{"formula": "ordered Mg0.75Zn0.25O", "sg": "P3m1", "case": "biaxial ε∥ = +0.75%, (0001) plane", "xc": "mBEEF", "strain energy [meV/atom]": 1.158, "mean in-plane stress σ∥ (positive = tensile) [GPa]": 1.943}
{"formula": "Pt2Mo", "sg": "Immm", "case": "-3% [010] uniaxial strain", "xc": "PET-OMAD-S (machine-learned potential)", "strain energy [meV/atom]": 10.31, "applied uniaxial stress (σ > 0 for tension) [GPa]": -7.335}
{"formula": "Mo3SSe4Te", "sg": "Cm", "case": "biaxial ε∥ = -1.2%, (100) plane", "xc": "rVV10", "strain energy [meV/atom]": 2.041, "mean in-plane stress σ∥ (positive = tensile) [GPa]": -1.292}
{"formula": "PtSnHfSe6", "sg": "R3", "case": "biaxial ε∥ = +1.2%, (0001) plane", "xc": "r²SCAN+D3(BJ)", "strain energy [meV/atom]": 2.639, "mean in-plane stress σ∥ (positive = tensile) [GPa]": 1.405}
{"formula": "BiY2O2", "sg": "I4/mmm", "case": "under biaxial strain of +2.4% in the (100) plane, other dimensions fixed", "xc": "HSE06", "remark": "doubtful", "strain energy [meV/atom]": 10.48}
{"formula": "Sc2GaAlN4", "sg": "P4/mmm", "case": "+2.4% biaxial strain in the (001) plane", "xc": "r²SCAN", "strain energy [meV/atom]": 14.38, "mean in-plane stress σ∥ (positive = tensile) [GPa]": 8.932}
{"formula": "PoCl", "sg": "C2/m", "case": "biaxial ε∥ = +2.25%, (001) plane", "xc": "LDA", "remark": "doubtful: it relaxed to a cell whose proportions differ from the given one's by over 8%", "strain energy [meV/atom]": 5.935, "mean in-plane stress σ∥ (positive = tensile) [GPa]": 1.371}
{"formula": "Zn3Cd2Se3Te2", "sg": "R3m", "case": "under biaxial strain of +1% in the (11-20) plane, other dimensions fixed", "xc": "r²SCAN", "strain energy [meV/atom]": 2.060, "mean in-plane stress σ∥ (positive = tensile) [GPa]": 1.176}
{"formula": "PbAgBr3", "sg": "Pm", "case": "biaxial ε∥ = -1.2%, (001) plane", "xc": "MACE-MPA-0 (machine-learned potential)", "remark": "doubtful", "strain energy [meV/atom]": 0.980, "mean in-plane stress σ∥ (positive = tensile) [GPa]": -0.338}
{"formula": "Bi2BaO4", "sg": "C2/m", "case": "biaxial ε∥ = +2.4%, (100) plane", "xc": "r²SCAN+D3(BJ)-ATM", "strain energy [meV/atom]": 4.713, "mean in-plane stress σ∥ (positive = tensile) [GPa]": 1.584}
{"formula": "BaSrTe2", "sg": "R-3m", "case": "-1.5% uniaxial strain along [11-20]", "xc": "PBEsol+D3", "strain energy [meV/atom]": 1.001, "applied uniaxial stress (σ > 0 for tension) [GPa]": -0.612}
{"formula": "Zn4HgSTe4", "sg": "R3m", "case": "ε = +1% along [1-100], all other strain components zero", "xc": "r²SCAN+D3(BJ)", "strain energy [meV/atom]": 0.713, "applied uniaxial stress (σ > 0 for tension) [GPa]": 0.820}